{"compound": "cobalt aluminide", "space_group": "Pm-3m, cubic", "system": "Ar at a vacancy trap on the Al sublattice", "method": "PBEsol on rescaled r²SCAN geometries", "remark": "not checked against measurements; run without spin, though r2SCAN would give the crystal moments; the small cell strains the interstitial, raising its energy", "log₁₀ cv for 50% Ar trapping at 100 °C (cv in vacancies per host atom)": -90.6, "log₁₀ cv for 50% Ar trapping at 400 °C (cv in vacancies per host atom)": -50.2, "log₁₀ cv for 50% Ar trapping at 800 °C (cv in vacancies per host atom)": -31.5}
{"compound": "ruthenium oxide", "space_group": "P42/mnm, tetragonal", "system": "Ar at a vacancy trap on the Ru sublattice", "method": "RPBE on rescaled r²SCAN geometries", "remark": "not checked against measurements; run without spin, though r2SCAN would give the crystal moments; the small cell strains the interstitial, raising its energy", "log₁₀ cv for 50% Ar trapping at 100 °C (cv in vacancies per host atom)": -57.9, "log₁₀ cv for 50% Ar trapping at 400 °C (cv in vacancies per host atom)": -32.1, "log₁₀ cv for 50% Ar trapping at 800 °C (cv in vacancies per host atom)": -20.1}
{"compound": "ditantalum nitride", "space_group": "P-31m, trigonal", "system": "Ar at a vacancy trap on the Ta sublattice", "method": "PBEsol on rescaled r²SCAN geometries", "remark": "not checked against measurements; the lowest interstitial has a host atom off its site, which may take a high barrier to reach; in the undisturbed crystal it would dissolve less, bind to vacancies more strongly and perhaps move faster", "log₁₀ cv for 50% Ar trapping at 100 °C (cv in vacancies per host atom)": -87.9, "log₁₀ cv for 50% Ar trapping at 400 °C (cv in vacancies per host atom)": -48.8, "log₁₀ cv for 50% Ar trapping at 800 °C (cv in vacancies per host atom)": -30.7}